Simulation summary

HSE06+D3 gives NaLiCdSnS<sub>4</sub> (space group P2/m) a cell volume per atom of 19 Å^3/atom.
DFT (r2SCAN) gives LiMgAl<sub>4</sub>V<sub>6</sub>O<sub>16</sub> (space group C222<sub>1</sub>) a cell volume per atom of 10 Å^3/atom.